Calculated properties

Calculations on C₁₀H₈AgN₃O₂ (space group P2/c) with r2SCAN+rVV10 yield a formation energy of -0.01 eV/atom. Calculations on Ca₃Pt₃Ga (space group Cmcm) with r²SCAN yield a formation energy of -1.00 eV/atom. Calculations on Cs₂CeSnSe₄ (space group P2/m) with r2SCAN+rVV10 yield a formation energy of -1.42 eV/atom. Calculations on ScHfRhZn (space group P4mm) with r²SCAN yield a formation energy of -0.64 eV/atom. Calculations on LaNiAuSn₂ (space group P4/nmm) with r²SCAN yield a formation energy of -0.67 eV/atom. With r2SCAN+rVV10, we obtain for IrHBr₄ (space group C2/c) a formation energy of -0.29 eV/atom. Calculations on NaMgNpBr6 (space group P-31c) with r2SCAN+rVV10 yield a formation energy of -1.78 eV/atom. Calculations on La4Pt2Cu5 (space group P2/m) with r²SCAN yield a formation energy of -0.44 eV/atom. Calculations on CdTcO₄I (space group C2/m) with r²SCAN yield a formation energy of -1.32 eV/atom. Calculations on Na₄RaSb₂ (space group R3̄m) with r2SCAN+rVV10 yield a formation energy of -0.74 eV/atom. With r²SCAN, we obtain for Ti₆RhSb₂ (space group P6̄2m) a formation energy of -0.54 eV/atom. Calculations on Y₄Si₇ (space group C2/m) with r²SCAN yield a formation energy of -0.63 eV/atom. With r²SCAN, we obtain for Ce4HfO10 (space group R-3m) a formation energy of -3.70 eV/atom. Calculations on Ca₂SiSe₄ (space group Ama2) with r2SCAN+rVV10 yield a formation energy of -1.53 eV/atom. Calculations on Ho2Sc2BCl5 (space group C2/m) with r²SCAN yield a formation energy of -1.93 eV/atom. Calculations on Mg2Pd9As (space group P4/mmm) with r²SCAN yield a formation energy of -0.38 eV/atom. With r²SCAN, we obtain for TmZn₁₂ (space group I4/mmm) a formation energy of -0.20 eV/atom. With r²SCAN, we obtain for MnPt₅ (space group P6̄2m) a formation energy of -0.26 eV/atom. Calculations on Y2MgSnC (space group P4/mmm) with r²SCAN yield a formation energy of -0.63 eV/atom. With r²SCAN, we obtain for NiRh₂Al₄ (space group R3̄m) a formation energy of -0.87 eV/atom. With r²SCAN, we obtain for Mg₂Au₃Al (space group Cmmm) a formation energy of -0.53 eV/atom. Calculations on C₆H₁₅Cl₃N₃Sc (space group P2₁/m) with r2SCAN+rVV10 yield a formation energy of -0.48 eV/atom. Calculations on LaAuSi (space group I4̄m2) with r²SCAN yield a formation energy of -0.90 eV/atom. Calculations on Ba2Zn2GeSi (space group P-6m2) with r²SCAN yield a formation energy of -0.53 eV/atom.